First-principles data

| Formula | Symmetry | System | Theory | Remark | Result |
|---|---|---|---|---|---|
| monoclinic hafnia | P2$_{1}$/c | W$_{\mathrm{Hf}}$–Si$_{\mathrm{Hf}}$, in its lowest form at each charge | HSE06 | not checked against measurements | lowest eigenvalue of the elastic dipole tensor in charge state +2, with the Fermi level at the VBM (positive for lattice expansion) -21.5 eV; middle eigenvalue of the elastic dipole tensor, charge state +2, E$_{F}$ at the valence band maximum (positive for lattice expansion) -7.7 eV; elastic dipole tensor, max. principal value (q = +2, E$_{F}$ at VBM, > 0 for expansion) -0.5 eV |
| surface-fluorinated α-Al$_{2}$O$_{3}$(0001), 10.2 F nm⁻² | - | reaction Al* + F* + Al(CH3)3(g) → Al(CH3)* + AlF(CH3)2(g) at a top Al atom (originally bonded to 3 F and 3 O), in a rebuilt form of the surface, 1.37 nm² cell | RPBE//r2SCAN+rVV10 | not checked against measurements; a state may be metastable; the surface has many rebuilt forms, and lower ones may exist | energy of reaction for ligand uptake -0.35 eV |
| gaseous As(SMe)3 | - | name: tris(methanethiolato)arsine | G0W0@ωB97X-D3(BJ)//ωB97X-D3(BJ) | not checked against measurements | electron binding energy of occupied level 13, numbered downward from the highest with degenerate levels taken together 20.1 eV; electron binding energy of occupied level 14, numbered downward from the highest with degenerate levels taken together 21.8 eV; electron binding energy of occupied level 15, numbered downward from the highest with degenerate levels taken together 24.1 eV; electron binding energy of occupied level 16, numbered downward from the highest with degenerate levels taken together 24.7 eV |
| B1-phase ZnO with La occupying 8.33% of the cation sites and 4.17% of the cation sites vacant for charge compensation | - | stress-free, one quasi-random Zn42La4O48 cell | PBEsol | the same calculation in r2SCAN+rVV10 missed its lab check | ΔE relative to wurtzite 174.3 meV per formula unit |